{"compound": "GeO8Si3", "space_group": "P2/m", "system": "[100] axis strained uniaxially by -2.4%", "method": "PBE+D3(BJ)", "harmonic mean of the directional hole effective masses [m_e]": 1.310}